{"compound": "wurtzite gallium(III) nitride", "space_group": "P6_3mc", "system": "Pd-for-Ga substitution (Pd_{Ga}), charge 0, spin 3/2, about C3v symmetry, nucleus: Ga with 4 N at 1.93 to 1.95 Å, 3.21 Å from the atom with the most spin, mean of 6 alike", "method": "HSE06", "quadrupole coupling eQVzz/h of ⁶⁹Ga [MHz]": -4.29, "field-gradient asymmetry η": 0.17, "net spin on the atom (in its Voronoi cell) [electrons]": 0.005, "net s spin on the atom (in its PAW sphere) [electrons]": -0.001, "net p spin on the atom (in its PAW sphere) [electrons]": -0.002, "net d spin on the atom (in its PAW sphere) [electrons]": 0.007}